Calculated properties

isolated slab with 6 metal-atom layers built from bulk ferroelectric Pca21 HfO2 in the (010) orientation, polar axis: c, surface substitution: O by NH, 2 per face, cell area: 26 Å²; r2SCAN+rVV10 (remark: not checked against measurements; sensitive to the arrangement of H; the k-mesh can miss a band edge); ionisation energy (mean of both faces): 5.58 eV; electron affinity (mean of both faces): 2.09 eV; calculated band gap (counting any surface states): 3.5 eV